DFT results

Calculations on heavily Ga-doped 4H-SiC (P6_3mc) with 6.25% substitution on the C sublattice (3.0×10²¹ cm⁻³) (periodic neutral impurity centers of 3m symmetry, hexagonal site with a first shell of 4 Si, pristine r2SCAN lattice vectors, non-SOC calculation) with TASK on r2SCAN geometries (remark: not checked against measurements; another form is close in energy, and other methods may prefer it; the valence band edge is ill-defined) yield a calculated mean energy of the minority-spin Ga p level in the gap (above the valence band edge) of 0.46 eV, a calculated bottom of the minority-spin Ga p level in the gap (above the valence band edge) of -0.64 eV, a calculated top of the minority-spin Ga p level in the gap (above the valence band edge) of 1.17 eV, a filling of the minority-spin Ga p level in the gap of 100 % and a share on Ga of the minority-spin Ga p level in the gap of 32 %.
With TASK on r2SCAN geometries, we obtain for heavily gallium-doped 3C-SiC (F-43m, doping concentration 1.8×10²¹ cm⁻³, 3.7% C-site substitution) (non-SOC calculation, ordered array of neutral impurities, host at its undoped r2SCAN lattice constants) (remark: not checked against measurements; the valence band edge is ill-defined) a calculated mean energy of the minority-spin Ga p level in the gap (above the valence band edge) of 1.16 eV, a calculated bottom of the minority-spin Ga p level in the gap (above the valence band edge) of 0.23 eV, a calculated top of the minority-spin Ga p level in the gap (above the valence band edge) of 1.81 eV, a filling of the minority-spin Ga p level in the gap of 70 % and a share on Ga of the minority-spin Ga p level in the gap of 32 %.
With TASK on r2SCAN geometries, we obtain for 4H-SiC (P63mc) with Ga on 2.78% of the C sites (1.3×10²¹ cm⁻³) (periodic array of neutral dopants, site beside 4 Si (hexagonal), at the undoped r2SCAN lattice, site symmetry 3m, no spin-orbit coupling) (remark: not checked against measurements; another form is close in energy, and other methods may prefer it; the valence band edge is ill-defined) a calculated mean energy of the minority-spin Ga p level in the gap (above the valence band edge) of 1.08 eV, a calculated bottom of the minority-spin Ga p level in the gap (above the valence band edge) of 0.57 eV, a calculated top of the minority-spin Ga p level in the gap (above the valence band edge) of 1.79 eV, a filling of the minority-spin Ga p level in the gap of 68 % and a share on Ga of the minority-spin Ga p level in the gap of 32 %.